DFT (LDA) predicts that a Pb atom occupying an Al lattice site (Pb(Al)) in Al2SrP2 in P63/mmc, No. 194 (1 in 12) (remark: doubtful: it includes the strain energy of another functional's geometry) has a substitution energy of 1.45 eV.
DFT-HSE06 predicts that a (010)-oriented ordered Sc0.2In0.8N surface in Cm, No. 8 (7.0 Å film) has a calculated minimum direct band gap of 1.663 eV.
DFT (LDA) gives a (001)-oriented ZnRhMg surface in I4/mmm, No. 139 (13.6 Å film) (remark: doubtful) a DOS within ~0.2 eV of EF of 0.464 states/eV per atom.
DFT-HSE06 gives a (010)-oriented Cu2SiS2Se surface in Imm2, No. 44 (5.5 Å film) an electron affinity of 3.77 eV.